The (100) facet of MgPdAu₆ in No. 139 (6.0 Å thick film) was studied in DFT-PBEsol, where its density of states within about 0.2 eV of the Fermi energy equals 0.357 states/eV per atom.
Mg6Ga5Al in Immm was studied in SCAN+rVV10 (remark: doubtful: it includes the strain energy of another functional's geometry), where its enthalpy of formation equals -0.15 eV per atom.
The (100) surface of CaFeNiAs2 in I-4m2 (4.0 Å film) was studied in DFT-r2SCAN (remark: not the ground state), where its magnetization M equals 0.44 μB/atom.
La₆CO₅ in No. 12 was studied in DFT-HSE06, where its density of states within about 0.4 eV of the Fermi energy equals 0.289 states/eV per atom.
The (010) surface of Ca3Sc2HfAs6 in C2/m (17.7 Å film) was studied in DFT-PBEsol, where its work function Φ equals 4.15 eV.
A (101̄0)-oriented slab of Zr₆AlAs₂ (with a thickness of about 13 Å, orientation given in the ordered crystal's own axes) was studied in DFT-PBEsol, where its a-axis lattice constant equals 3.834 angstrom, its lattice parameter b equals 7.319 angstrom, its average nearest-neighbor distance ⟨d_NN⟩ equals 2.752 angstrom and its vertical height h between the lowest and highest atoms equals 10.95 angstrom.
The (100) facet of RuIr₅ in No. 65 (7.6 Å thick film) was studied in DFT-HSE06, where its work function Φ equals 5.67 eV.
A neutral As-on-Pd antisite (AsPd) in ZrPdAs in No. 157 (27-atom host supercell, chemical potentials taken from the elemental phases) was studied in PET-OMat-S (machine-learned potential), where its ΔE_f equals 1.53 eV.